Simulation summary

We ran r2SCAN on an O atom (bonded to 1 In and 2 Ga; 2.44 Å from the defect) at interstitial H (charge +1; as a hydroxyl; nearest metals Ga at 2.3 Å, Ga at 2.5 Å, In at 3.2 Å, Ga at 3.4 Å and In at 3.5 Å) in a-InGaZnO4 (cooling rate 270 K/ps) (remark: such values missed their lab check; a learned potential made the glass; includes a lasting rearrangement of the glass) and found that its ¹⁷O C_Q is 4.80 MHz and its asymmetry ηQ of the quadrupole coupling tensor is 0.77.